Simulation summary

| Crystal | Symmetry | Case | Theory | Electron effective mass [m_0] |
|---|---|---|---|---|
| MgZnO2 | R3m | - | DFT-LDA | 0.26 |
| NaBiSe2 | #166 | using the NaInSe2 cell parameters | DFT (PBEsol) | 0.16 |